First-principles data

compound	symmetry	case	theory	result
Pb2ZrHfO6	No. 25	-	PBEsol	volume 14.2 Å³ per atom
CdMgSSe	No. 156	uniaxially strained by +1% along [1-100]	PBE	hole mass (harmonic mean over directions) 0.412 m_e; energy relative to the unstrained cell 0.335 meV/atom; uniaxial stress, positive in tension 0.474 GPa
MnFe2Pd4Pt5	Pmm2	-	LDA (VWN)	density of states within about 0.4 eV of the Fermi level 0.968 states/eV per atom; spin polarisation near the Fermi level -25.80 %; largest spin moment on one atom 3.723 μB
MgZn5Se3Te3	No. 156	-	PBEsol	hole mass (harmonic mean over directions) 0.279 m_e; shear modulus (Hill average) 20.87 GPa; Young's modulus (Hill average) 55.26 GPa; elastic constant C11 82.39 GPa; elastic constant C12 38.38 GPa